Calculated properties

formula	symmetry	theory	result
LaYS3	Pnma	r2SCAN+rVV10	E_above_hull 26 meV per atom; atomisation energy per atom 6.04 eV/atom; calculated density 4.29 g/cm³
Cd2S3Zn	Imm2, no. 44	r2SCAN shifted to the HSE06 gap	n (E ∥ a, λ = 589 nm) 2.44; real part of the refractive index for E ∥ b at 589 nm 2.46; n (E ∥ c, λ = 589 nm) 2.45
Ag3AlZn2	Cmmm, no. 65	r2SCAN	C_abs/V of a small sphere in water (400–700 nm) 14 μm²/μm³; C_abs/V of a small sphere in water (700–1350 nm) 4.3 μm²/μm³
AgLa4Zn	P4/mmm, no. 123	r2SCAN	resistivity–mean free path product along the worst axis 29.4 ×10⁻¹⁶ Ω m²; degree of spin polarization of the current -3 %
Ag2O4P	P-1, no. 2	HSE06	computed bandgap 0.76 eV
As2MnSe4	C2/m, no. 12	r2SCAN+rVV10	dE_g/dP -2.6 meV/GPa; computed hydrostatic deformation potential of the gap (dE_g/dlnV) 0.07 eV; computed V(∂Eg^dir/∂V) -2.69 eV; d(log moment)/d(log volume) 0.04; bulk modulus 25.3 GPa
ordered HgI0.5Br0.5	I4mm, no. 107	HSE06	computed direct band gap 3.04 eV; computed SOC-corrected band gap 2.25 eV; computed SOC-corrected minimum direct gap 2.96 eV
NiSn(SO4)2	C2/m	r2SCAN+U	elastic tensor component C44 44.5 GPa; elastic tensor component C55 27.2 GPa; elastic tensor component C66 32.0 GPa; elastic tensor component C15 -15.8 GPa; elastic tensor component C25 -10.9 GPa; elastic tensor component C35 -8.7 GPa
Hf2BBi	P63/mmc	r2SCAN	DOS at the Fermi level 0.47 per eV per atom
Cl4HgNa2	Cmmm, no. 65	HSE06	computed bandgap 3.74 eV
Al2Fe3V	Cmmm, no. 65	r2SCAN	mean Bader effective charge QB of V 0.92 e; mean Bader effective charge QB of Fe -1.40 e; mean Bader effective charge QB of Al 1.63 e
F6In3V	Pnnm, no. 58	r2SCAN+U	minimum V–F interatomic distance 1.92 Å; minimum In–F interatomic distance 2.27 Å